[rev-vdW-DF2] single Pb adatom on clean tetragonal W2N(001) (β-Mo2N structure) (remark: the surface is metastable, as it has a lower form): nearest W neighbor distance at the minimum-energy binding site = 2.96 angstrom, adatom height at the lowest-energy site, relative to the outermost atom of the clean surface = 1.84 angstrom, QTAIM (Bader) charge at the minimum-energy site = -0.10 e, adatom spin moment magnitude (Hirshfeld) at the preferred adsorption site = 0.00 μ_B
[DFT (PBEsol)] P adatom on W(211): nearest W neighbor distance at the minimum-energy binding site = 2.48 angstrom, adatom height at the lowest-energy site, relative to the outermost atom of the clean surface = 1.00 angstrom, QTAIM (Bader) charge at the minimum-energy site = -0.79 e, adatom spin moment magnitude (Hirshfeld) at the preferred adsorption site = 0.00 μ_B